DFT results

CrSSe (space group P63mc, #186) / r2SCAN meta-GGA / Weiss temperature -1040 K
Cu8SrZn4 (space group I4/mmm, #139) / r2SCAN meta-GGA / elastic stiffness constant C11 154 GPa / elastic stiffness constant C12 42.3 GPa / elastic stiffness constant C13 65.5 GPa / elastic stiffness constant C33 192 GPa / elastic stiffness constant C44 20.5 GPa / elastic stiffness constant C66 30.7 GPa